DFT (PBEsol) gives ordered CdSe0.5Te0.5 (space group C2, monoclinic) a configurational energy (C222 ordering taken as zero) of 2.825 meV atom⁻¹.
PET-OMat-S (machine-learned potential) gives AuAg2Sb (space group P3m1, trigonal) a bulk modulus K of 80 GPa.
DFT (LDA) gives Ga3SbAs2 (space group P3m1) (remark: without LO-TO splitting) a top zone-centre optical mode of 266 1/cm.
DFT (PBE) predicts that CsPbClI2 (space group Pmmm, orthorhombic) has a lowest ω_opt(Γ) (< 0 if imaginary) of -36.81 1/cm.
HSE03 predicts that B2NP (space group R3m) (+1% biaxial strain in the (0001) plane) has a calculated minimum direct band gap of 2.148 eV.
DFT (PBEsol) gives SnGeSi2O8 (space group Cmmm) an average volume per atom of 9.3 A^3/atom.
mBJ gives MgLaYO4 (space group I4mm, tetragonal) a me* of 1.19 mₑ.
SevenNet-l3i5 (machine-learned potential) gives RuOS (space group Pmn21, orthorhombic) a lowest ω_opt(Γ) (< 0 if imaginary) of 123.2 1/cm.
DFT (PBE) predicts that RhCo3 (space group Pmm2, orthorhombic) has a ΔHf of 0.03 eV per atom.
PBE+SOC gives GeTeO4 (space group Cmmm, orthorhombic) (5 GPa) a calculated band-gap energy of 0.40 eV.
DFT (PBE) predicts that TaNbN (space group Cm, monoclinic) (under biaxial strain of +1.5% in the (001) plane) has a density of states N(E) averaged over approximately EF ± 0.2 eV of 0.367 states/eV per atom.
DFT (LDA) predicts that BaCdAlSi2 (space group P3m1, trigonal) has a density of states N(E) averaged over approximately EF ± 0.2 eV of 0.470 states/eV per atom.